Calculated properties

compound & case & method & remark & shortest molybdenum-molybdenum bond from adsorbate to surface [angstrom] & minimum bond length from adsorbed-species iodine to surface molybdenum [angstrom] & largest Mo-I bond length inside the adsorbate [angstrom] \\
\hline
MoI4 adsorbed on Mo(110) precovered with 7.1 CH3 per nm² & 1.12 nm² cell & rev-vdW-DF2 & the layer rearranges into a higher form than its reference, and a lower one may exist; an adsorbed state may be short-lived & 2.61 & 2.84 & 2.90 \\